Simulation summary

Formula & Case & Theory & Remark & Base-10 logarithm of the unimolecular rate constant from the adsorbed state in s⁻¹ at 250 °C \\
\hline
pristine TiN(100) & reaction [C6H6N]* + Ru(dmbd)(CO)3 → [C6H6N]Ru(dmbd)(CO)2* + CO (Ru(dmbd)(CO)3 = tricarbonyl(2,3-dimethylbutadiene)ruthenium) at a full inhibitor layer of aniline (bound by aniline → C6H6N* + ½ H2; 4.5 per nm²), at a gas pressure of 10 Pa, in a 1.78 nm² simulation cell & transition-state theory on rev-vdW-DF2//r2SCAN+rVV10 & not checked against measurements; from a constrained structure, not a true saddle; its electronic state is in doubt; with estimated vibrations & -37.2 \\
Ru (0001), bare & reaction Ru(tmm)(CO)3 → C7H5O3Ru* + H* (by C-H scission; Ru(tmm)(CO)3 = tricarbonyl(trimethylenemethane)ruthenium) at a full inhibitor layer of methanesulfonic acid (bound by MeSO3H → CH3SO3* + ½ H2; 5.7 per nm²), at a gas pressure of 10 Pa, in a 1.57 nm² simulation cell & transition-state theory on rev-vdW-DF2//r2SCAN+rVV10 & not checked against measurements; a higher saddle may lie on the way; an inhibitor lifts off the surface, over an unknown barrier; includes a rearrangement of the surface; the inhibitors move aside, over an unknown barrier; with estimated vibrations & -11.8 \\
β-Si3N4(0001) with 6.0 OH and 6.0 NH per nm² & reaction N-H* + Ru(dmpd)2 → N-Ru(dmpd)* + Hdmpd (Ru(dmpd)2 = bis(2,4-dimethylpentadienyl)ruthenium), 1.50 nm² cell, gas at 10 Pa & transition-state theory on HSE06-D3(BJ)//r2SCAN+rVV10 & r2SCAN+rVV10 missed its lab check on sticking probabilities; a higher saddle may lie on the way; the slab has a lower form; with estimated vibrations & -8.6 \\
amorphous SiO$_{2}$ surface bearing 4.1 OH groups per nm² & reaction APTES → C9H22NO3Si* + H* (by N-H scission, opening one of the surface's Si-O bonds; APTES = (3-aminopropyl)triethoxysilane), at a gas pressure of 10 Pa, in a 1.45 nm² simulation cell & transition-state theory on optB88-vdW//r2SCAN+rVV10 & r2SCAN+rVV10 missed its lab check on sticking probabilities; a lower path may exist; one patch of a glass that a learned potential made; the slab has a lower form; with estimated vibrations & 0.1 \\